Simulation summary

## FeTaF6 (Fm-3m), +2% axial strain along [001] at fixed cross-section
CHGNet 0.3.0 (machine-learned potential) results
strain energy: 2.542 meV per atom
uniaxial stress (tension positive): 2.268 GPa

## PtAu5 (Cmmm), (100) in-plane biaxial strain of -1.2%
hybrid DFT (HSE06) results
remark: without LO-TO splitting
highest-frequency Γ mode without LO–TO splitting: 155 cm⁻¹

## Ta2Ti2CN (P3m1)
hybrid DFT (HSE06) results
mean density of states in a window of roughly ±0.2 eV centred on E_F: 0.476 states/eV per atom

## Sr2CN2I2 (C2/m)
hybrid DFT (HSE06) results
calculated electronic band gap: 4.98 eV